First-principles data

| Compound | Symmetry | Functional | Remark | Surface energy σ [J/m^2] |
|---|---|---|---|---|
| (03-1)-oriented CdGa3SnP5 surface | P1 | r2SCAN+rVV10 | - | 0.97 |
| (110)-oriented trirutile-type Bi2MgO6 surface | - | r2SCAN | - | 1.05 |
| (100)-oriented Y3S4 surface | Pm-3m | r2SCAN | - | 0.63 |
| (10-11)-oriented Sr2Mg2Cu3Zn12 surface | R-3m | r2SCAN | - | 0.94 |
| (102)-oriented Gd2Ge2O7 surface | P1 | r2SCAN | perhaps lowered by a distortion | 1.06 |
| (110)-oriented Si3As4 surface | I-42m | r2SCAN+rVV10 | - | 0.93 |
| (100)-oriented RbBa2HfO4F surface | I4/mcm | r2SCAN | - | 0.65 |
| (101)-oriented ordered SnSb0.5As1.5 surface | I4/mmm | r2SCAN+rVV10 | - | 0.54 |